substitutional As at the Ta site 4.0 Å below the Al-terminated Al3Ta(110) surface, off-site relaxation of As
functional: BEEF-vdW on rescaled rev-vdW-DF2 geometries
remark: the same calculation in rev-vdW-DF2 missed its lab check on pure metals
As-on-Ta defect formation energy E_f (chemical potentials: gas-phase AsH3 − 3/2 H2 for As, elemental solid for Ta): 1.64 eV

amorphous InGaZnO_x (In/Ga/Zn molar ratio 1/1/2), O atom (bonded to 1 In and 3 Zn; 3.37 Å from the defect) at interstitial H (charge -1; as H on metal; nearest metals Zn at 1.7 Å, In at 1.9 Å, Ga at 2.9 Å, Zn at 3.4 Å and Zn at 3.5 Å)
functional: DFT (r2SCAN)
remark: such values missed their lab check; a learned potential made the glass; usually not the lowest form at this charge
nuclear quadrupole coupling constant C_Q of ¹⁷O: -3.62 MHz
quadrupole asymmetry parameter η: 0.88

the reaction TiCp(NH)Cl* → Ti(HCl)CpN* on N/Ti-terminated TiN(100)
functional: harmonic transition-state theory on r2SCAN+rVV10//rev-vdW-DF2
remark: the same calculation in rev-vdW-DF2 missed its lab check on barriers; probably too high; only an estimate, as no saddle converged
base-10 logarithm of the forward reaction rate constant in s⁻¹ at 200 °C: -56.4
base-10 logarithm of the forward reaction rate constant in s⁻¹ at 300 °C: -43.6
base-10 logarithm of the forward reaction rate constant in s⁻¹ at 400 °C: -34.5

amorphous SiO2 surface with an OH density of 4.1 nm⁻², reaction O-H* + Ti(NMe2)4 → O-Ti(NMe2)3* + HNMe2 (Ti(NMe2)4 = tetrakis(dimethylamido)titanium) at a full inhibitor layer of bis(dimethylamino)dimethylsilane (bound by SiMe2(NMe2)2 + H* → SiC4H12N* + C2H7N; 2.1 per nm²), less one molecule per cell,, A = 1.45 nm² per cell
functional: r2SCAN+rVV10
remark: not checked against measurements; one patch of a glass that a learned potential made; the reference layer relaxed to a lower form; the slab has a lower form
transition-state energy relative to the separated reactants: -0.69 eV
Ea from the adsorbed state: 0.07 eV
transition-state energy difference between the inhibited and uninhibited surfaces (inhibited − uninhibited, each at its best site): 0.67 eV
E(adsorbed products) − E(separated reactants): -1.51 eV
reaction energy between isolated reactants and isolated products: -1.18 eV

polar Pca2₁ phase of ZrO2 with 6.25 cat.% Ce, biaxially strained (-3%) (001) film, single Zr30Ce2O64 SQS, coherent polarization reversal through the tetragonal structure
functional: r2SCAN+rVV10
volume per cation at the transition state: 33.03 Å^3
calculated VBM–CBM gap (at the transition state): 2.63 eV

gas-phase ligand exchange WH2Cp2 + AlH3 → WH3Cp + AlH2Cp
functional: PW6B95-D3(BJ) on a saddle from the learned potential OrbMol-v2
remark: not checked against measurements; DFT didn't confirm this saddle; strong spin-orbit coupling is left out
transition-state energy without ZPE or thermal corrections vs. the free reactants (singlet route, step 2 of 2): 28.2 kJ mol⁻¹

surface reaction cyclo[CH2CH2CH2CHCH](ads) → cyclo[CH2CH2CHCHCH](ads) + H(ads) on Ru(10-15)
functional: rev-vdW-DF2
remark: not checked against measurements
reaction energy relative to isolated adsorbed species, without coadsorbate interactions: -0.46 eV

first intermediate in the aqueous oxidation of the Ge-S bond of GeH2(OH)-SGeH3 (a cluster model of GeS2) by Br2, 3 further explicit waters, etchant at 1 mol/L, multistep oxidation; at this point: with the bond whole
functional: B3LYP-D4/C-PCM
interatomic distance r(Ge-S) for the bond to the departing group: 2.314 Å

rutile-type TiO2 with 1 Gd and 1 Ta substituted on the Ti sublattice per 8-formula-unit cell, minimum-energy configuration among those tried, relaxed to σ = 0, SG P1, ideal rutile axes a ≤ b, one domain, 0 K, constant strain
functional: DFT (LDA)
remark: the same calculation in r2SCAN+rVV10 missed its lab check; the field probably drives it into or near another form; the cell is polar, so this may be a frozen ferroelectric's response; undoped rutile TiO2 comes out much too soft
b-axis large-signal dielectric constant κ for a ±1 MV/cm field swing: 125
induced polarization along b at 1 MV/cm (stiffer sense): 7.77 μC cm⁻²
energy-storage density W at E = 1 MV/cm (E ∥ b, stiffer polarity): 3.69 J/cm³
ΔPb from 0 to 1 MV/cm (E ∥ b, softer sense): 14.18 μC cm⁻²
energy-storage density W at E = 1 MV/cm (E ∥ b, softer polarity): 8.66 J/cm³

InGaZnO4 (space group P2/m, no. 10), complex of a Mg-for-Zn substitution and an O interstitial, Ga and Zn ordered in rows, charge +1, spin 1/2, about Cs symmetry, nucleus: In with 5 O at 2.07 to 2.20 Å, 2.59 Å from the atom with the most spin
functional: PBEsol on HSE06 geometries
quadrupolar coupling constant CQ of ¹¹⁵In: 192 MHz
integrated spin magnetization in the atom's Voronoi volume: 0.000 electrons

Zr5Pb3Sn (space group P63/mcm), r2SCAN structure
functional: LAK + Boltzmann transport with a constant mean free path
remark: the same calculation in r2SCAN missed its lab check; so anisotropic that a polycrystal's value can lie far from the mean
apparent carrier conc. n_Hall at 295 K (from magnitude of avg. RH): 2.78 ×10²² cm⁻³
ratio of Hall mobility to mean free path (in nm) at 295 K: 0.963 cm²/(V s)

Ti–O bond cleavage in Ti(OH)2F-OTi(OH)3 (a cluster model of TiO2) by HF2⁻ in aqueous solution, pathway with the entering group first bound to the metal, at 1 M etchant with 3 more explicit waters
functional: ωB97M-V/C-PCM//B3LYP-D4
remark: this method missed its lab check; the change with temperature is unreliable; the metal has fewer neighbors than in many solids, so may react far more easily than its film; the metal may hold too few waters; ωB97M-V's barriers on metals are below measured ones; forms with a further bridge, which can be much lower, were left out
log10 of the Eyring rate constant per bond (s⁻¹) at 80 °C and 1 M etchant: 3.8

gas-phase reaction SiMe2(OH)2 → SiMe(OH)2 + Me
functional: CCSD(T)//PBE0-D3(BJ)
bond dissociation enthalpy at 298 K: 396.9 kJ mol⁻¹

one Sr atom on suspended single-layer 1T-SnS2 with a closest-spaced pair of V_S, one per face
functional: r2SCAN+rVV10
remark: not checked against measurements; may not be converged
Eb for penetration through the sheet, from the most stable site: 2.53 eV

single Si adatom on θ-TaN(0001), with a full layer of NH in the places of the next N
functional: RPBE
remark: the same calculation in r2SCAN+rVV10 missed its lab check on barriers; an idealized termination
lowest hopping diffusion barrier: 0.655 eV

aqueous equilibrium [HfF5(H2O)2]⁻ + F⁻ ⇌ [HfF6]²⁻ + 2 H2O
functional: LC-ωPBE-D3(BJ)/SMD//B3LYP-D4 with no outer waters
remark: the same calculation in ωB97M-V/SMD missed its lab check; the method's mean absolute error on like measurements is 8.8 log units
log10 of the stability constant at 25 °C: 20.8

gas-phase reaction Co(SiH3)(CO)4 → Co(CO)4 + SiH3
functional: a collision-limit estimate on PBE0-D3(BJ)
remark: not checked against measurements
log10 k∞ (s⁻¹), upper bound, 200 °C: -5.7
log10 k∞ (s⁻¹), upper bound, 300 °C: -1.4
log10 k∞ (s⁻¹), upper bound, 400 °C: 1.7

clean (0001) surface of ruthenium in comparison with amorphous HfO2 bearing 6.7 OH per square nanometer, initial uptake of (cyclopentadienyl)tris(dimethylamido)hafnium after the inhibitor iodoethane (100 Pa; a full layer wherever it stays), at 10 Pa precursor
functional: transition-state theory on rev-vdW-DF2//r2SCAN+rVV10 (no better than guessing on published processes)
remark: this method missed its lab check on sticking probabilities; first steps on ideal surfaces, not a film's selectivity; one patch of a glass that a learned potential made; this approach missed its lab check on selectivity; uptake on HfO2 is rough; uptake on Ru(0001) may be too high
log10 of the uptake selectivity for Ru(0001) over HfO2 (ratio of rates) at 150 °C: -10.3
log10 of the uptake selectivity for Ru(0001) over HfO2 (ratio of rates) at 250 °C: -10.4
log10 of the uptake selectivity for Ru(0001) over HfO2 (ratio of rates) at 350 °C: -10.2

reaction Ti(N(CH3)2)2Cl* → Ti(N(CH3)2)2* + Cl* on Si-terminated C54-TiSi2(111)
functional: harmonic transition-state theory on rev-vdW-DF2
remark: this method missed its lab check on barriers
base-10 logarithm of the forward reaction rate constant in s⁻¹ at 200 °C: 6.6
base-10 logarithm of the forward reaction rate constant in s⁻¹ at 300 °C: 7.7
base-10 logarithm of the forward reaction rate constant in s⁻¹ at 400 °C: 8.6
log10 of the reverse rate constant in s⁻¹ at 300 °C, per site at unit coverages: 11.2

intermediate in the gas-phase ligand-exchange reaction Ni(CH2CHCH2)2 + Al(CH3)3 → Ni(CH2CHCH2)(CH3) + Al(CH2CHCH2)(CH3)2, singlet, with both the reactant and the product bonds
functional: ωB97X-D3(BJ)
Ni–C separation for the bond that undergoes scission in the reaction: 2.10 Å
Ni-C Mayer bond order (bond broken by the reaction): 0.91
Al–C separation for the bond that undergoes scission in the reaction: 2.20 Å
Al-C Mayer bond order (bond broken by the reaction): 0.47
Ni-C internuclear distance for the bond formed in going from reactants to products: 2.02 Å
Ni–C Mayer BO (bond made in the reaction): 0.69

amorphous InGaZnO_x (In/Ga/Zn molar ratio 2/1/3), O atom (neighbours Zn at 1.92 Å (which has 4 O), In at 2.03 Å (4 O), In at 2.09 Å (6 O); 3.18 Å from the defect) at an O vacancy (charge +1; the missing O was bonded to 1 In and 2 Zn; nearest metals Zn at 1.6 Å, In at 2.0 Å, Zn at 2.5 Å, Zn at 3.3 Å and Zn at 3.4 Å)
functional: HSE06 on r2SCAN geometries
remark: not checked against measurements; a learned potential made the glass; the structure isn't a minimum in HSE06; it may ionize in a larger cell; this form is never the stable one in HSE06
Fermi contact coupling A_iso of ¹⁷O: -53.7 MHz
smallest-magnitude ¹⁷O A-tensor principal component: -39.6 MHz
intermediate-magnitude principal component of the oxygen-17 hyperfine interaction: -40.1 MHz
largest-magnitude principal value of the ¹⁷O hyperfine tensor: -81.6 MHz

the reaction SiBrCl* → SiBr* + Cl* on Si-terminated TiSi(210) (axes b < c < a)
functional: harmonic transition-state theory on RPBE//rev-vdW-DF2
base-10 logarithm of the forward reaction rate constant in s⁻¹ at 200 °C: 10.9
base-10 logarithm of the forward reaction rate constant in s⁻¹ at 300 °C: 11.3
base-10 logarithm of the forward reaction rate constant in s⁻¹ at 400 °C: 11.5
log10 of the reverse rate constant in s⁻¹ at 300 °C, per site at unit coverages: 10.4

Si(OH)3-C2H5 (solvent: water), prior to attack on the bond marked by the dash
functional: B3LYP-D4/C-PCM
interatomic distance r(Si-C) for the bond to the departing group: 1.850 Å

amorphous InGaZnO_x (In/Ga/Zn molar ratio 1/4/1), O atom (bonded to 2 In and 1 Ga; 3.32 Å from the defect) at interstitial H (charge -1; as a hydroxyl; nearest metals Ga at 2.4 Å, In at 2.4 Å, Ga at 2.6 Å, Ga at 2.7 Å and Ga at 3.3 Å)
functional: DFT (r2SCAN)
remark: such values missed their lab check; a learned potential made the glass; metals trap two of the electrons, and in HSE06 such forms are almost never as stable as charge +1; includes a lasting rearrangement of the glass
nuclear quadrupole coupling constant C_Q of ¹⁷O: 5.30 MHz
quadrupole asymmetry parameter η: 0.58

Al-doped polar orthorhombic Hf0.5Zr0.5O2 (Pca2₁) with Al on 6.25% of cation sites and charge-compensating vacancies on 1.56% of O sites, film orientation (001), biaxial strain +2%, alloy model: one Hf15Zr15Al2O63 SQS, domain state: single, tensor axes: 1 = long axis, 3 = P direction from the fluorite reference
functional: r2SCAN+rVV10
frozen-ion piezoelectric constant e33: 0.49 C/m²
e33^int: -2.30 C/m²
unrelaxed-ion elastic constant C33: 423 GPa

Sr-doped anatase TiO2 with 1 Sr on the Ti sublattice and 2 H at interstitial sites per 16 f.u., space group C2, fully optimized lattice, most stable atomic arrangement found, axes referred to ideal anatase with a ≤ b
functional: DFT (PBEsol)
remark: not checked against measurements
lattice parameter a: 3.763 Å
b-axis length: 3.763 Å
unit-cell edge length c: 10.082 Å
Vf.u.: 35.68 Å^3
largest deviation of α, β or γ from 90°: 0.3 deg

free-standing (111) slab of polar orthorhombic (Pca21) Hf0.5Zr0.5O2 with 3 cation layers, polarization along c, alternating Hf and Zr planes, 4 O per 45 Å² cell on each surface replaced by 2 F each
functional: HSE06 on r2SCAN+rVV10 geometries
remark: not checked against measurements; includes the effect of the field from its faces' net charge; it may have no barrier to the lower form; only metastable
slab excess energy over the bulk crystal and isolated HF and H2O at 0 K, divided by the combined area of both faces: -0.737 J m⁻²
formation energy relative to bulk monoclinic P21/c and gas-phase HF and H2O at 0 K: -281.6 meV per cation
ΔE per O → 2 F exchange vs. the bare slab (HF in, H2O out, negative if favorable): -1.396 eV

amorphous Si3N4 with surface densities of 4.3 NH2 and 4.3 NH per nm², reaction N-H* + MoO2Cl2 → N-MoO2Cl* + HCl at a full inhibitor layer of phenol (bound by phenol → C6H5O* + H*; 1.7 per nm²), less one molecule per cell,, A = 1.16 nm² per cell
functional: r2SCAN+rVV10
remark: one patch of a glass that a learned potential made; the slab has a lower form
qB(reacting N, TS) from Bader charge analysis: -1.56 e
qB(reacting H, TS) from Bader charge analysis: 0.47 e
qB(reacting Mo, TS) from Bader charge analysis: 2.51 e
qB(reacting Cl, TS) from Bader charge analysis: -0.74 e

wurtzite AlN with 8.33% La on the cation sublattice, the La atoms filling neighboring basal planes in turn, Al44La4N48 supercell, cell relaxed to zero stress, no domain walls
functional: hybrid DFT (HSE06)
remark: not checked against measurements
elastic stiffness constant C11: 338 GPa
elastic stiffness constant C12: 130 GPa
elastic stiffness constant C13: 109 GPa
elastic stiffness constant C33: 323 GPa
elastic stiffness constant C44: 86 GPa

monoclinic ZrO2, zirconium vacancies, charge state -4
functional: hybrid DFT (HSE06)
remark: a lower structure may have been missed; this charge state may not be the stable one
radial distance r from the vacancy site to each of the 2 nearest O atoms: 2.18 Å
separation between the vacant lattice site and its 3rd nearest oxygen atom: 2.35 Å
radial distance r of the 4th to 6th nearest O atoms from the vacancy centre: 2.43 Å
separation between the vacancy and its 7th closest O atom: 2.46 Å

OH adsorbed on the clean NiAl(110) surface, molecular adsorbate, areal density 1.08 nm⁻²
functional: vdW-DF2
shortest bond from adsorbate O to surface Al: 1.95 Å

wurtzite Al0.75Sc0.25N with Ga on 16.7% of the cation sites, (0001) film at +3% biaxial strain, one quasi-random Al28Sc12Ga8N48 cell
functional: DFT (PBEsol)
remark: the same calculation in HSE06 missed its lab check
calculated VBM–CBM gap (counting any defect levels): 2.85 eV